First-principles data

decomposition of SiH3N(CH3)2* to N(CH3)2* + SiH3* on C54-structured TiSi2(111) with Si termination and a precoverage of 8.8 CH3/nm², lateral cell area: 1.36 nm² by r2SCAN+rVV10//rev-vdW-DF2 (remark: the same calculation in rev-vdW-DF2 missed its lab check on clean surfaces' barriers; the surface itself rearranges; an adsorbed state may be short-lived; it may split as it lands; the barrier may be far too high, as the path may not begin at the reactant's lowest pose; the layer rearranges into a higher form than its reference, and a lower one may exist; may include a further rebuilding of the surface; the barrier may be far too high, as the top wasn't joined to the reactant; no saddle, as the path falls straight to the products) → forward barrier on the proposed reaction coordinate, measured from the adsorbed reactant 2.13 eV
SiH2I2* → SiH2I* + I* over Si-terminated CoSi2(111) in the presence of 6.3 CH2CHCH2 per nm², lateral cell area: 1.12 nm² by RPBE//rev-vdW-DF2 (remark: the surface itself rearranges; the search may have missed a lower arrangement of the layer; a lower path may have been missed; no saddle, and the path may rise further; the reactant is unbound in this method, so this means little; the top lies below the separated reactants or products) → forward barrier on the proposed reaction coordinate, measured from the adsorbed reactant 2.26 eV
reaction AlH2(Cp)* → AlH2* + (Cp)* on Al-terminated NiAl(100) by optB88-vdW//rev-vdW-DF2 (remark: the same calculation in rev-vdW-DF2 missed its lab check; an adsorbate's ring lies on the surface, and has nearly left its metal; the barrier may be far too high, as the top wasn't joined to the reactant; no saddle, as the path falls straight to the products) → forward barrier on the proposed reaction coordinate, measured from the adsorbed reactant 0.48 eV
dissociation of adsorbed CH3CH2CH2CH into adsorbed CH3CH2CH2C and H on the Al/Ru-terminated RuAl(110) surface by rev-vdW-DF2 (remark: this method missed its lab check; no saddle was found on the path) → forward barrier on the proposed reaction coordinate, measured from the adsorbed reactant 0.21 eV
the reaction Si3H8* → SiH3SiHSiH3* + H* on Si-terminated NbSi2(10-12) precovered with 6.5 Br per nm², 1.53 nm² cell by r2SCAN+rVV10//rev-vdW-DF2 (remark: the same calculation in rev-vdW-DF2 missed its lab check on clean surfaces' barriers; the surface itself rearranges; an adsorbed state may be short-lived; the layer rearranges into a higher form than its reference, and a lower one may exist; the barrier may be far too high, as the top wasn't joined to the reactant; getting through the layer probably has a higher barrier; no saddle, as the path falls straight to the products) → forward barrier on the proposed reaction coordinate, measured from the adsorbed reactant 1.14 eV
O2* → 2 O* on CO-precovered Ru(0001) (5.9 CO/nm²), lateral cell area: 1.02 nm² by optB88-vdW//rev-vdW-DF2 (remark: the same calculation in rev-vdW-DF2 missed its lab check on clean surfaces' barriers; an adsorbed state may be short-lived; no saddle, as the path falls straight to the products) → forward barrier on the proposed reaction coordinate, measured from the adsorbed reactant 0.07 eV
reaction Si2Cl6* → 2 SiCl3* on Co/Si-terminated CoSi(100) precovered with 1.9 (EtCp) per nm², lateral cell area: 1.56 nm² by rev-vdW-DF2 (remark: this method missed its lab check on clean surfaces' barriers; the barrier may be far too high, as the top wasn't joined to the reactant; no saddle, as the path falls straight to the products) → forward barrier on the proposed reaction coordinate, measured from the adsorbed reactant 1.04 eV, maximum energy along the proposed reaction path, relative to the gas-phase reactant -0.41 eV
the reaction AlH3(N(CH3)3)* → AlH3* + N(CH3)3* on Al-terminated θ-CuAl2(001) precovered with 2.2 Me-amd per nm², 1.83 nm² cell, Me-amd: N,N'-dimethylacetamidinate by rev-vdW-DF2 (remark: this method missed its lab check on clean surfaces' barriers; the layer has a lower arrangement that the search missed; the layer rearranges into a higher form than its reference, and a lower one may exist; no saddle, and the path may rise further) → forward barrier on the proposed reaction coordinate, measured from the adsorbed reactant 1.04 eV, maximum energy along the proposed reaction path, relative to the gas-phase reactant -0.10 eV
the reaction Al(C2H5)3* → Al(C2H5)2* + C2H5* on Al-terminated Al3Ti(110) precovered with 10.0 Cl per nm², 1.4 nm² cell by RPBE//rev-vdW-DF2 (remark: the surface itself rearranges; the layer has a lower arrangement that the search missed; may include a further rebuilding of the surface; no saddle was found on the path; the reactant is unbound in this method, so this means little) → forward barrier on the proposed reaction coordinate, measured from the adsorbed reactant 0.43 eV
Si2H6(ads) → SiH3SiH2(ads) + H(ads) on TaSi2(10-12) (Si termination, Cl precoverage 9.2 nm⁻²), lateral cell area: 1.53 nm² by r2SCAN+rVV10//rev-vdW-DF2 (remark: the same calculation in rev-vdW-DF2 missed its lab check on clean surfaces' barriers; the surface itself rearranges; the layer rearranges into a lower form than its reference; it may split as it lands; the layer has a lower arrangement that the search missed; counts from the reactant's rearranged layer; the top may be too high, as its layer is in a higher form than the reactant's; may include a further rebuilding of the surface; the layer is metastable; no saddle was found on the path) → forward barrier on the proposed reaction coordinate, measured from the adsorbed reactant 1.58 eV
the reaction cyclo[CH(O)CH2CH2CHCHCH2CH2CH]* → cyclo[CCH(O)CH2CH2CHCHCH2CH2]* + H* on Ir(100) by RPBE//rev-vdW-DF2 (remark: no saddle was found on the path) → forward barrier on the proposed reaction coordinate, measured from the adsorbed reactant 0.03 eV
reaction Al(N(CH3)2)(CH3)2* → Al(N(CH3)2)(CH3)* + CH3* on Al-terminated D023-ZrAl3(110) by optB88-vdW//rev-vdW-DF2 (remark: the same calculation in rev-vdW-DF2 missed its lab check; no saddle, as the path falls straight to the products; the top lies below the separated reactants or products) → forward barrier on the proposed reaction coordinate, measured from the adsorbed reactant -0.05 eV, maximum energy along the proposed reaction path, relative to the gas-phase reactant -2.02 eV
scission of surface-bound Mo(CO)2(NO) into surface-bound Mo(CO)2 and NO on Mo(110) by optB88-vdW//rev-vdW-DF2 (remark: the same calculation in rev-vdW-DF2 missed its lab check; the barrier may be far too high, as the path may not begin at the reactant's lowest pose; no saddle, as the path falls straight to the products) → forward barrier on the proposed reaction coordinate, measured from the adsorbed reactant 0.66 eV
HCOOH* → COOH* + H* on Rh(211) at a MeCp precoverage of 1.7 nm⁻², lateral cell area: 1.78 nm² by optB88-vdW//rev-vdW-DF2 (remark: the same calculation in rev-vdW-DF2 missed its lab check on clean surfaces' barriers; the layer has a lower arrangement that the search missed; no saddle, as the path falls straight to the products) → forward barrier on the proposed reaction coordinate, measured from the adsorbed reactant 0.15 eV, height of the proposed path's energy maximum above the individually adsorbed products 0.82 eV
the reaction Ni(CO)3* → Ni(CO)2* + CO* on Ni(111) by r2SCAN+rVV10//rev-vdW-DF2 (remark: the same calculation in rev-vdW-DF2 missed its lab check; no saddle was found on the path; the top lies below the separated reactants or products) → forward barrier on the proposed reaction coordinate, measured from the adsorbed reactant 0.00 eV
Si3H8* → SiH3SiH2SiH2* + H* on Ni/Si-terminated NiSi(111) with 0.6 iPr-dad per nm², 1.54 nm² cell, iPr-dad: 1,4-diisopropyl-1,4-diazabutadiene by rev-vdW-DF2 (remark: this method missed its lab check on clean surfaces' barriers; an adsorbed state may be short-lived; getting through the layer probably has a higher barrier; no saddle, as the path falls straight to the products; the top lies below the separated reactants or products) → forward barrier on the proposed reaction coordinate, measured from the adsorbed reactant -0.05 eV